Calculated properties

Ca2PbSiN4 in I-42m, (101) surface | r²SCAN | surface energy 0.60 J/m2
Sc3CuGa2(11-21) surface in P-3m1, #164 | r²SCAN (remark: perhaps lowered by a distortion) | surface energy 1.42 J/m2